Simulation summary

1. Ga6P2As3Sb (Cm), +2.25% shear strain between [100] and [010]: GFN1-xTB (tight binding) elastic strain energy 0.995 meV/atom, shear stress component 0.585 GPa
2. Cr2SeTe (Amm2), under biaxial strain of -2.25% in the (100) plane: MACE-MPA-0 (machine-learned potential) elastic strain energy 6.543 meV/atom, ⟨σ∥⟩ (tension positive) -2.139 GPa
3. AlGa3As4 (Amm2), uniaxial strain ε = -3% along [001]: GFN1-xTB (tight binding) elastic strain energy 3.347 meV/atom, stress along the uniaxial loading direction (positive for tension) -1.474 GPa
4. NaCl-type silver fluoride, uniaxial strain ε = +2.4% along [001]: PET-MAD-S 1.6 (machine-learned potential) elastic strain energy 1.300 meV/atom, stress along the uniaxial loading direction (positive for tension) 1.076 GPa
5. GaTe, sheet, +1.2% biaxial strain in its plane: DFT-PBEsol elastic strain energy 2.149 meV/atom, mean in-plane stress (σxx + σyy)/2 (negative in compression) 0.875 N/m
6. RuHfSr2O6 (I4/m), uniaxial strain ε = +0.8% along [100]: SevenNet-l3i5 (machine-learned potential) elastic strain energy 0.432 meV/atom, stress along the uniaxial loading direction (positive for tension) 1.313 GPa
7. LaNi2Si3 (P6/mmm), +1.6% biaxial strain in the (0001) plane: PET-OMAD-S (machine-learned potential) elastic strain energy 5.435 meV/atom, ⟨σ∥⟩ (tension positive) 3.574 GPa
8. delta-gallium selenide, +2.4% biaxial strain parallel to (0001), zero out-of-plane strain: r2SCAN+D3(BJ)-ATM elastic strain energy 10.87 meV/atom, ⟨σ∥⟩ (tension positive) 2.777 GPa